Computed values

| Crystal | Space group | System | lab value | Method | Remark | Result |
|---|---|---|---|---|---|---|
| TaSiC2 | P63mc | N substituting for C (next to 1 Si and 3 Ta), 1 in 16 | - | PBE | - | lattice constant a 3.203 Å; lattice constant c 11.13 Å; mean distance from the doped site to its 4 nearest neighbours 1.992 Å; change in volume per atom -0.576 % |
| zinc blende CdSe | No. 216 | - | a = 6.05 Å (cubic, 300 K), density 5.74 g/cm³ (zincblende, 300 K) | PBEsol | - | lattice constant a 6.073 Å; density 5.675 g/cm³; mean distance to the nearest neighbour 2.630 Å; shortest distance between two atoms 2.630 Å |
| CuInO₂ | No. 194 | - | - | LDA | - | lattice constant a 3.262 Å; lattice constant c 11.40 Å |
| MgF2 | P3121 | O substituting for F, 16.7% O | - | r2SCAN | - | lattice constant a 5.865 Å; lattice constant c 6.706 Å; mean distance from the doped site to its 2 nearest neighbours 1.954 Å; change in volume per atom 3.587 % |
| Cr₃LiO₈ | No. 58 | Mg dopant on a Li site, on 1 of 4 sublattice sites | - | r2SCAN | not the ground state | lattice constant a 6.204 Å; lattice constant b 8.211 Å; lattice constant c 5.453 Å; mean distance from the doped site to its 6 nearest neighbours 2.076 Å; change in volume per atom -0.107 % |
| CHf₂N | No. 166 | -0.5% in-plane biaxial strain, (0001)-oriented (pseudocubic {111}) | - | PBEsol | - | lattice constant a 3.206 Å; lattice constant c 31.59 Å |
| AlMoSi | No. 153 | In dopant on an Al site, on 1 of 9 sublattice sites | - | PBEsol | - | lattice constant a 4.749 Å; lattice constant c 6.604 Å; mean distance from the doped site to its 10 nearest neighbours 2.742 Å; change in volume per atom 1.788 % |
| AsCuK₂ | No. 63 | - | - | PBE | - | lattice constant a 10.14 Å; lattice constant b 7.626 Å; lattice constant c 5.954 Å |